At the PET-OMAD-S (machine-learned potential) level, Sn$_{6}$SSe$_{2}$Te$_{3}$ (C2/m, monoclinic) shows a wavenumber of the lowest-lying optical phonon at the Brillouin zone centre (negative if imaginary) of 18.57 cm-1.

At the PBE+U level, AgGdRb$_{2}$Cl$_{6}$ (Fm$\bar{3}$m, cubic) shows a unit-cell edge length a of 10.82 Å.

According to GGA-PBEsol, MgCd (Pmma) has a unit-cell edge length a of 4.923 Å, a unit-cell edge length b of 3.205 Å, a lattice parameter c of 5.187 Å, a volumetric mass density of 5.547 g/cm^3 and a mean nearest-neighbour distance of 3.017 Å. Experimentally, it has a = 5 Å (oP4, on the paper's own axes).

At the GGA-PBEsol level, Zn$_{3}$SeTe$_{2}$ (Imm2, orthorhombic) (remark: doubtful) shows a static dielectric constant κ of 11.4.

At the GGA-PBEsol level, InScO$_{3}$ (R32, rhombohedral) ((0001)-plane biaxial strain: +1%) shows a cell volume per atom of 12.2 Å^3/atom.

At the r²SCAN level, 2H-GaP ((0001)-plane biaxial strain: -0.75%) shows a m$_{h}$* (harmonic average over directions) of 0.287 mₑ, an E(ε) − E(0) of 1.539 meV per atom and an average of the two in-plane principal stresses (tension taken as positive) of -1.644 GPa. When unstrained GaP (cubic, F-43m) is measured, the hole mass is 0.6 m_e.

At the GGA-PBE level, GaAuO$_{2}$ (P6$_{3}$/mmc, hexagonal) shows a cell volume per atom of 12.5 Å^3/atom.

According to GGA-PBE, TaVO5 (Pm) (on the lattice of TaNbO5) has a mean nearest-neighbour distance of 1.872 Å and an average of the 6 shortest interatomic distances from the V site of 2.001 Å.

According to DFT-LDA, VZrS$_{4}$ (P$\bar{6}$m2, hexagonal) has a N(E) within ~0.2 eV of E$_{F}$ of 0.478 states/eV per atom, a degree of spin polarisation around E$_{F}$ of -41.37 % and a largest local spin magnetic moment μ$_{spin}$ of 0.486 μ_B.

At the GGA-PBEsol level, GaAlO3 (R-3c) (on the lattice of InAlO3) shows an average electron effective mass of 0.25 mₑ.

According to PBE+D3(BJ), WTaSe$_{4}$ (P$\bar{6}$m2, hexagonal) has a ΔH$_{f}$ of -0.67 eV atom⁻¹.

At the DFT-LDA level, Y3Sc2Al3N8 (Cm) shows a cell volume per atom of 11.8 Å^3/atom.